r2SCAN molecular dynamics gives one impact of a neutral 25 eV H atom on bare MgO(100) slab (incident along the normal, on a line that passes 1.09 Å from O at the top and 1.11 Å from Mg at the top, slab at 0 K, depths below the host's highest atom, negative above it) (remark: one trajectory, not a mean) a kinetic energy of the projectile (at 5.8 fs) of 22.39 eV, a kinetic energy of the projectile (at 6.7 fs) of 19.20 eV, a kinetic energy of the projectile (at 13.2 fs) of 20.78 eV, a kinetic energy of the projectile (at 18.4 fs) of 6.27 eV, a kinetic energy of the projectile (at 20.2 fs) of 17.93 eV and a kinetic energy of the projectile (at 27.8 fs) of 17.83 eV.